Simulation summary

Cs$_{15}$AgCa$_{16}$I$_{16}$Br$_{32}$ (Cm, #8)
functional: r2SCAN0
net moment: 0.00 μB per atom